DFT results

HSE06 + SOC run on zinc diarsenide (P2₁/c), n-type conduction finished: maximum PF/τ at 300 K = 8.8 ×10¹⁰ W/(m K² s), maximum PF/τ at 600 K = 25 ×10¹⁰ W/(m K² s), maximum PF/τ at 900 K = 43 ×10¹⁰ W/(m K² s)